Sc2Ru5B4 (Pbam) by r2SCAN → imaginary part of the interband dielectric function at 3 eV 23, imaginary part of the interband dielectric function at 5 eV 15
AlRhFeHf (F$\bar{4}$3m) by r2SCAN → formation energy per atom -0.67 eV per atom
ordered MgIn$_{1.5}$Ga$_{0.5}$ (Pmm2) by r2SCAN → optical absorption per unit volume of a small spherical particle in water between 400 and 700 nm 7.2 μm²/μm³, optical absorption per unit volume of a small spherical particle in water between 700 and 1350 nm 1.4 μm²/μm³
Al$_2$Se$_3$ (P2$_1$/c) by r²SCAN+rVV10 → Al 3p orbital occupancy per atom 1.7, Se 4p orbital occupancy per atom 4.6, occupied Se 4p band center relative to the valence band maximum -2.36 eV
Pr$_2$O$_2$Se (P$\bar{3}$m1) by r2SCAN → electron density-of-states effective mass 1.0 m₀, effective density of states at the conduction band edge at 300 K 2.5e+19 cm^-3, energy separation to the next conduction band 2.09 eV, valence-band hole effective mass 0.89 m₀, density-of-states mass m$_d$* for holes 2.0 m₀, N$_V$ (300 K) 7.1e+19 cm^-3
Na2Co(SeO4)2·2H2O (P-1) by r²SCAN+U → modulus of rigidity (G) 24.6 GPa, tensile modulus 63.0 GPa, Poisson's ratio ν 0.28, density ρ 3.46 g/cm3, bulk modulus (K) 46.9 GPa, universal anisotropy index A^U 0.65
KFeNO$_7$P (P$\bar{1}$) by r²SCAN+U → V$_{zz}$ at the K nucleus 1.45 ×10²¹ V/m², asymmetry parameter η of the K EFG tensor 0.92, absolute value of eQV_zz/h at the potassium nucleus 2.12 MHz, max. NQR freq. (K) 1.20 MHz, V$_{zz}$ at the Fe nucleus -5.21 ×10²¹ V/m², asymmetry parameter η of the Fe EFG tensor 0.87
ZnCsAs (P$\bar{6}$m2) by r²SCAN+rVV10 → electron density-of-states effective mass 0.12 m₀, effective density of states at the conduction band edge at 300 K 1e+18 cm^-3, energy separation to the next conduction band 0.86 eV, valence-band hole effective mass 0.44 m₀, density-of-states mass m$_d$* for holes 1.4 m₀, N$_V$ (300 K) 4.1e+19 cm^-3
ZnPtRhCa$_2$ (Imm2) by r2SCAN → single-crystal elastic constant C44 23.8 GPa, single-crystal elastic constant C55 49.0 GPa, single-crystal elastic constant C66 33.1 GPa
In$_4$PdZr$_3$ (P4/mmm) by r2SCAN → real part of the dielectric function at 633 nm 1.9, imaginary relative permittivity (2nk) at 633 nm 17
Sc8GeAs3Se4 (R-3m) by r2SCAN → Sc 3d projected DOS at the Fermi level (states/eV per Sc atom) 0.63, Ge 4s projected DOS at the Fermi level (states/eV per Ge atom) 0.002, Ge 4p projected DOS at the Fermi level (states/eV per Ge atom) 0.085, As 4s projected DOS at the Fermi level (states/eV per As atom) 0.003, As 4p projected DOS at the Fermi level (states/eV per As atom) 0.063, Se 4p projected DOS at the Fermi level (states/eV per Se atom) 0.065
SnTiS$_3$ (P2$_1$/m), Sn-119 Moessbauer spectrometry by r²SCAN+rVV10 → Sn Mössbauer isomer shift with respect to CaSnO$_3$ or SnO$_2$ 3.23 mm/s, quadrupole splitting (QS) at the Sn site -0.89 mm/s, V$_{zz}$ at the Sn nucleus 9.53 ×10²¹ V/m², asymmetry parameter η of the Sn EFG tensor 0.89